Simulation summary

r2SCAN gives cotunnite-type ZrO<sub>2</sub> (space group Pnma) an electron effective mass of 1.16 electron masses.
rev-vdW-DF2 predicts that Pb<sub>3</sub>MgO<sub>4</sub> (space group I4mm) has an electron effective mass of 0.48 electron masses.
LDA gives HfTiZr2O8 (space group P1) (remark: doubtful) an electron effective mass of 2.88 electron masses.
LDA predicts that ScFeCl6 (space group R3) (remark: doubtful) has an electron effective mass of 3.38 electron masses.
BLYP gives MgCdZnO3 (space group P21/m) an electron effective mass of 0.21 electron masses.
PBEsol predicts that AlScInN<sub>3</sub> (space group Cm) has an electron effective mass of 0.23 electron masses.
PBE+D3(BJ) gives RbSrCl3 (space group Cmcm) an electron effective mass of 0.42 electron masses.
LDA gives Y2Sc2InN5 (space group I4/mmm) (remark: doubtful: the gap is so narrow that the bands may be inverted) an electron effective mass of 0.23 electron masses.